When H3O⁺-mediated Si–N hydrolysis in the SiN_x cluster model SiF3-NHSi(OH)3 in aqueous acid (3 additional explicit water molecules, 1 M etchant, associative mechanism) is calculated with B3LYP-D4/C-PCM (remark: this method missed its lab check; ωB97M-V's Si-N barriers are far below those from measured etch rates), the increase in Gibbs energy at 25 °C across the pair of points setting the barrier in ωB97M-V is 47.8 kJ/mol.

We ran B3LYP-D4/C-PCM on the Ge-Ge bond oxidation by aqueous H2SO5 in wet etching of germanium (modeled as a Ge(GeH3)3-GeH3 cluster) (microsolvated by 3 additional waters, 1 M etchant with its components preassociated, oxidation in a single step) (remark: this method missed its lab check; ωB97M-V's barriers for Ge and SiGe are far above those from measured etch rates) and found that its increase in Gibbs energy at 25 °C across the pair of points setting the barrier in ωB97M-V is 122.9 kJ/mol.